- NiPdTi2 in Pm, monoclinic: r2SCAN (remark: doubtful: it includes the strain energy of another functional's geometry) ΔE_mix vs. P21/m NiTi and P21/m PdTi 58.33 meV atom⁻¹
- Mn2O7Ta2 in C2/m, monoclinic, (110) facet, 10.5 Å slab: r²SCAN+rVV10 (remark: not the ground state) magnetic moment 0.91 μB per atom
- MoRu3 in P6_3/mmc, hexagonal: HSE06 elastic stiffness coefficient c33 665.4 GPa, elastic stiffness coefficient c44 190.2 GPa, VRH Poisson's ratio 0.265, polycrystalline longitudinal sound velocity 7.028 km s⁻¹, transverse sound velocity v_t of the polycrystalline aggregate 3.977 km s⁻¹, elastic Debye temperature θ_D 550.4 K
- AlCo6Fe3In2 in Immm, orthorhombic: MACE-MPA-0 (machine-learned potential) E_form -0.06 eV atom⁻¹
- NiRhTaZn in I-4m2, tetragonal, Ta-site Ti, 1-in-8 replacement: HSE06 substitutional energy -0.77 eV
- InGa4As3Sb2 in R3m, (11-20) surface, 8.4 Å film: PET-OMAD-S (machine-learned potential) surface energy σ 0.51 J/m²
- Ca2Pt3Si4Ti in P-4m2, tetragonal, neutral Ca vacancy defect, 30-atom host supercell, chemical potentials taken from the elemental phases: PBEsol ΔE_f 3.92 eV
- MoSi4Ti in C2/m, monoclinic: r2SCAN lattice parameter along the a axis 13.75 Å, length of lattice vector b 3.494 Å, c-axis lattice parameter 7.068 Å, ρ_calc 5.009 g/cm³, mean nearest-neighbour distance 2.476 Å, cell angle beta (conventional cell) 90.11 deg
- Cu2PdSc2 in P4/mbm, tetragonal, (101) facet, 12.3 Å slab: BEEF-vdW (remark: doubtful: it includes the strain energy of another functional's geometry) surface energy σ 1.33 J/m²
- As8AuPt3 in R-3, rhombohedral, neutral As vacancy defect (next to 1 As and 3 Pt), 24-atom supercell: SCAN density of states within about 0.4 eV of the Fermi energy 0.294 states/eV per atom
- Co2Ga4RuY in R-3m, rhombohedral, (10-10) facet, 4.7 Å slab: HSE12s density of states within about 0.2 eV of the Fermi energy 0.329 states/eV per atom, spin polarization ratio near the Fermi energy 5.25 %, largest on-site spin moment 2.052 Bohr magnetons
- HfCu2In in Fm-3m, (110) surface, 4.5 Å film: r²SCAN+SOC (remark: doubtful: it includes the strain energy of another functional's geometry) surface energy σ 1.47 J/m²
- HgMgTe3Zn in Cm, monoclinic, (010) facet, 6.7 Å slab: HSEsol valence band maximum below the vacuum level 5.80 eV
- NbW3 in Immm: PBEsol (remark: doubtful: the average over energy may be far from the value at the Fermi level itself, and can even change the other way) density of states within about 0.4 eV of the Fermi energy 0.420 states/eV per atom
- Hf2InN in R-3m, rhombohedral, N-site B, 1-in-7 replacement: r2SCAN (remark: doubtful) substitutional energy 1.39 eV
- Cd4Hg3Te7 in P1, triclinic, neutral Cd-on-Hg antisite (site 3 of 3), 28-atom host supercell, chemical potentials taken from the elemental phases: PET-OMAD-S (machine-learned potential) ΔE_f -0.50 eV